Formula; System; Functional; Remark; (0/2-) transition level below the conduction band [eV]; (0/2-) transition level above the valence band [eV]
interstitial O in amorphous InGaZnO4 of low density (4.75 g/cm³); at a site where it rests at charge 0 as a peroxide ion, with O bonded to Ga at 1.89 Å, In at 2.15 Å, and O bonded to Zn at 2.05 Å, In at 2.22 Å; DD-PBE0; "a learned potential made the glass; not checked against measurements, and a related check on crystals missed; one site in one model; includes a lasting rearrangement of the glass"; 1.85; 2.29